First-principles data

| crystal | functional | Rh-C bond length in the transition state (breaking bond) [Å] | absolute value of the transition-state imaginary frequency, frozen slab [cm-1] | transition-state net Bader charge of the adsorbate [e] | ZPE difference between transition state and initial state [eV] |
|---|---|---|---|---|---|
| detachment of CH2CHCH2 from surface-bound Rh(CH2CHCH2), with both CH2CHCH2 and Rh staying adsorbed, on Rh(111) | rev-vdW-DF2 | 2.18 | 103 | -0.09 | -0.07 |